Computed values

the (010) orthorhombic SrCa5Zn6 surface (Cmmm, orthorhombic) (7.8-Å-thick slab) was studied in r2SCAN+SOC, where its electronic DOS in a window of about ±0.2 eV centered on the Fermi energy equals 0.806 states/eV per atom. Within HISS, the (001) monoclinic YBiO4 surface (P2/c, monoclinic) (5.4-Å-thick slab) is found to have a computed electronic band gap of 3.8 eV. A neutral Ca vacancy (site 2 of 2) in Ca4Mg3H14 (P31m) (63-atom cell, from the pure elements) was studied in DFT-r2SCAN, where its ΔE_f equals 7.3 eV. the (11-20) rhombohedral MgYAu4Zn2 surface (R-3m, rhombohedral) (9.0-Å-thick slab) was studied in BEEF-vdW (remark: doubtful: it includes the strain energy of another functional's geometry), where its specific surface energy equals 0.9 J/m2. Within PET-OMat-S (machine-learned potential), V_Zn[0] (site 2 of 4) in trigonal ordered Sr0.25Ca0.75Zn2 (P3m1, trigonal) (36-atom supercell, elemental reference states) is found to have a ΔE_f of 0.9 eV. the (10-11) AlB2-type YB2 surface (P6/mmm, hexagonal) (6.8-Å-thick slab) was studied in DFT (LDA), where its electronic DOS in a window of about ±0.2 eV centered on the Fermi energy equals 0.460 states/eV per atom. rhombohedral In5N2As2Sb (R3m, rhombohedral) was studied in PET-OMAD-S (machine-learned potential), where its lowest optical-branch frequency at the BZ center (negative for an imaginary mode) equals 24.04 cm⁻¹. the (10-10) hexagonal CoIn6Bi2 surface (P-62m, hexagonal) (6.9-Å-thick slab) was studied in DFT-PBEsol, where its specific surface energy equals 0.4 J/m2. A (100) slab of Tc2P3 (approximately 10 Å thick) was studied in optB86b-vdW, where its computed electronic band gap equals 0.0 eV. Within DFT-HSE06, VWO5 (P1) is found to have a computed electronic band gap of 1.6 eV. Within DFT-PBEsol, Te substituting for Cu in 2H-CuAlO2 (P63/mmc) (1 in 8) (remark: doubtful) is found to have a cell spin magnetic moment of 0.125 μ_B and a maximum spin magnetic moment on a single atom of 0.023 μ_B. the (110) tetragonal Mg4La5Al surface (P4/mmm, tetragonal) (8.2-Å-thick slab) was studied in DFT-PBEsol, where its E_vac − E_F equals 3.3 eV. Ga substituting for Zn (site 2 of 4) in Cd3HgZn4Te8 (R3m) (1 in 12) was studied in DFT-r2SCAN, where its ΔE_sub equals 1.1 eV. A neutral Sc vacancy in CaScCuS2Te (Cmcm) (36-atom cell) was studied in GAM, where its computed maximum bandgap in the neighbourhood of the Fermi energy equals 0.510 eV and its computed energy of the lowest unoccupied state relative to the highest occupied state equals 0.000 eV. the (101) tetragonal Mg2TiAu3 surface (P4/mmm, tetragonal) (9.1-Å-thick slab) was studied in DFT-PBEsol, where its magnetic moment per atom equals 0.0 Bohr magnetons per atom. Within DFT-r2SCAN, trigonal Ra4Mg4SbP3H4 (P3m1, trigonal) is found to have an average volume per atom of 24 A^3/atom. orthorhombic TaPd2 (Fmmm, orthorhombic) was studied in DFT-r2SCAN, where its electronic DOS in a window of about ±0.4 eV centered on the Fermi energy equals 0.469 states/eV per atom, its modulus of rigidity (Hill average) equals 61.55 GPa, its Hill Young's modulus E_H equals 169.2 GPa, its Poisson's ratio ν_H in the Hill approximation equals 0.375, its polycrystalline longitudinal sound velocity equals 4.717 km/s and its transverse acoustic velocity v_T in polycrystalline form equals 2.111 km/s. Rh_Ir[0] in tetragonal TaMnIrRh (I-4m2, tetragonal) (supercell of 32 atoms) was studied in DFT-PBEsol, where its electronic DOS in a window of about ±0.4 eV centered on the Fermi energy equals 0.850 states/eV per atom, its cell spin magnetic moment equals 0.000 μ_B and its maximum spin magnetic moment on a single atom equals 2.747 μ_B. Within r2SCAN+rVV10, a two-dimensional structure of monoclinic ZrSnS3Se (Cm, monoclinic) (1 layer thick) (remark: doubtful: the smearing may have much effect on the result) is found to have an IP of 6.6 eV. A two-dimensional structure of trigonal YHBrI (P-3m1, trigonal) (2-layer slab) was studied in r2SCAN+D3(BJ), where its IP equals 6.5 eV. Within DFT-r2SCAN, the (111) cubic Ca6Mg2O surface (Fm-3m, cubic) (17.5-Å-thick slab) is found to have a specific surface energy of 0.7 J/m2. Within DFT (LDA), CdAlSbTe (R3m) is found to have a computed maximum bandgap in the neighbourhood of the Fermi energy of 0.830 eV and a computed energy of the lowest unoccupied state relative to the highest occupied state of 0.830 eV. Br_I in rhombohedral Ba2AgO6I (R-3, rhombohedral) (1/4 substitution) was studied in DFT-HSE06, where its computed energy of the lowest unoccupied state relative to the highest occupied state equals 1.400 eV. Within DFT-r2SCAN, Au_Sn in orthorhombic Ag2SnSiTe4 (Fmm2, orthorhombic) (1/4 substitution) (remark: doubtful) is found to have a ΔE_sub of 0.4 eV.